Q: What does HSE06-D3(BJ)//r2SCAN+rVV10 with a ωB97M-V cluster correction give for the etch step (*O)SiF(CH3)2 + HF(g) + NH3(g) → *OH + NH3(g) + SiF2(CH3)2(g) (HF breaking the last Si-O back bond, with NH3 as the proton's relay) on single-silanol-terminated (101) surface of α-cristobalite SiO2 with a hydroxyl density of 4.9 nm⁻² (A_cell = 1.63 nm²) (remark: r2SCAN+rVV10 missed its lab check on barriers; a barrierless path may exist; a higher saddle may lie on the way; a proton is already shared or passed in the adsorbed state)?
A: The E(TS) − E(adsorbed reactants) is 1.01 eV and the effective barrier (largest energy rise from an earlier to a later state along the pathway, including desorption) is 1.76 eV.

Task: estimate the r2SCAN+rVV10 result for the etch step *Al + *OH + HI(g) → *Al-I + H2O(g) (HI turning OH into H2O) on amorphous Al2O3 (7.2 OH/nm²) (1.11 nm² slab cell) (remark: not checked against measurements; a higher saddle may lie on the way; a lower path may exist; one patch of a glass that a learned potential made; other bonds change too; the saddle covers only a later part of the step; the surface is metastable, as it has a lower form).
Answer: energy barrier from the start of the reaction path 0.03 eV and transition state energy with respect to the separated reactants -0.71 eV

Task: estimate the r2SCAN+rVV10 result for the etch step (*Si)(*SiH)2Si(CH3) + H2O(g) → (*Si)(*SiH)Si(CH3)(OH) + *SiH2 (H2O breaking the Si-Si chain bond) on H-Si(110) surface with each top Si atom singly terminated (A_cell = 1.25 nm²) (remark: this method missed its lab check on barriers).
Answer: E(TS) − E(adsorbed reactants) 2.47 eV, TS energy relative to isolated reactants 2.29 eV and back-reaction barrier 1.61 eV

Q: What does HSE06-D3(BJ)//r2SCAN+rVV10 give for the reaction N-H* + Sn(tBu)(NMe2)3 → N-Sn(tBu)(NMe2)2* + HNMe2 (first ligand exchange) on β-Si3N4(0001) with 6.0 NH2 and 6.0 NH per nm² (1.50 nm² cell) (remark: r2SCAN+rVV10 missed its lab check on barriers)?
A: The E(TS) − E(adsorbed reactants) is 1.32 eV, the TS energy relative to isolated reactants is 0.27 eV and the reverse barrier from the adsorbed products is 0.28 eV.